With r²SCAN, we obtain for Ti10O13N3 [Cm] a shear modulus of 102 GPa and an elastic modulus of 260 GPa.

Calculations on orthorhombic YBiAl₂S₆ [Pmn2₁, orthorhombic] with r²SCAN yield a magnetic moment of 0.00 μ_B/atom.

With r²SCAN, we obtain for orthorhombic YTa₂NbO₆ [Ama2, orthorhombic] a r2SCAN Boltzmann-transport lattice thermal conductivity κ_l along the best-conducting direction at 300 K of 29.34 W m⁻¹ K⁻¹.

Calculations on γ-Sb₂O₃ with a symmetry test for polarity (on r2SCAN's structure) yield an intrinsic coercive field of 0 MV/cm.

Calculations on monoclinic Cs₂RbAg₂GaS₄ [P2₁/c, monoclinic] with r2SCAN+rVV10 yield a signed distance to the hull of all other phases (positive above) of 32 meV atom⁻¹.

Calculations on MgGeO₃ ilmenite with DD-RSH-CAM with spin-orbit coupling yield a calculated lowest direct band-to-band transition energy minus band gap in DD-RSH-CAM of 0.11 eV.

Calculations on Cs2CdGeSe4 [C2/c] with r2SCAN+rVV10 yield a ΔE_f of -0.99 eV/atom.

With r²SCAN, we obtain for the (1 0 0) facet of tetragonal AgZnIn₄ [P4/nbm, tetragonal] a specific surface energy of 0.58 J/m².